Calculated properties

[optB88-vdW//rev-vdW-DF2] formation of adsorbed nitrogen and oxygen atoms from adsorbed NO on silicon-terminated hexagonal MoSi2(10-11) (remark: not checked against measurements): ΔrE for separately adsorbed species = -2.45 eV
[r2SCAN on r2SCAN+rVV10 geometries] amorphous SiO2 (low density), reaction Si-O + HF → Si-F + H-O of one molecule with one Si-O bond, averaged over 3 representative bonds (remark: the same calculation in r2SCAN+rVV10 missed its lab check on reaction energies; the glass is a bond-switching model; at some sites the attacked bond doesn't fully break): energy change on reaction, starting from the free gas and the gas-free glass (negative when favoured) = 0.46 eV
[RPBE//r2SCAN+rVV10] clean ruthenium (0001) surface, reaction Si(nPr)Cl3 → SiC3H7Cl* + Cl* + Cl* (in which further bonds part too; Si(nPr)Cl3 = trichloro(propyl)silane), simulation cell cross-section 1.01 nm² (remark: not checked against measurements; other bonds change too): E(adsorbed products) − E(separated reactants), with the surface annealed = -1.72 eV
[rev-vdW-DF2] C54-TiSi2(111), Si-terminated: cyclo[CH2CH2CH2CH2CH]* → cyclo[CH2CH2CH2CHCH]* + H* (remark: not checked against measurements): ΔrE for separately adsorbed species = 0.39 eV